La2CoGaO6 in No. 148; BSE on r²SCAN; linear dichroism in O K-edge XAS 0.225 Mb; Bethe-Salpeter exciton binding energy E_b of the first O 1s absorption peak 1.0 eV